First-principles data

crystal & symmetry & case & method & remark & result \\
\hline
Cu₂ZnSiSe₄ (copper zinc silicon selenide) & I4̄2m & - & r2SCAN+rVV10 & - & magnetization M 0.0 μ_B/atom \\
tavorite lithium manganese hydroxyphosphate & - & - & Boltzmann equation in r2SCAN & without scattering by spins & κ_L anisotropy (max/min) at 300 K from the r²SCAN phonon BTE 1.53; minimum over directions of the lattice thermal conductivity κ_l at 300 K from r2SCAN Boltzmann transport 4.35 W/m·K; average κ_L (r2SCAN, 300 K) 5.36 W/m·K \\
chalcopyrite BeSnAs2 & I-42d & temperature: 300 & DFT-PBEsol & - & lattice thermal conductivity along the most conductive direction at 300 K from the Boltzmann transport equation with PBEsol 24.22 W/m·K; κ_l,avg (300 K, isotopically pure, BTE, PBEsol) 24.22 W/m·K; relative contribution of four-phonon processes to the scattering of heat-carrying modes at 300 K, from the Boltzmann transport equation with the PBEsol functional 8.5 %; Λ_50 (PBEsol phonon BTE, 300 K) 297.3 nm; phonon thermal conductivity in the a direction at 300 K from the BTE with PBEsol force constants 24.22 W/m·K; PBEsol phonon thermal conductivity in the b direction at 300 K from Boltzmann transport theory 24.22 W/m·K \\
Nd₂SnTe & I4₁/amd & - & hybrid DFT (HSE06) & 4f levels left out & theoretical bandgap energy 0.0 eV \\